crystal  space group  functional  remark  E_mix (ref. SrMgAg2Zn and SrMgAu2Zn, both Imm2) [meV/atom]
SrMgAgAuZn  C2  r2SCAN  doubtful: it includes the strain energy of another functional's geometry  -30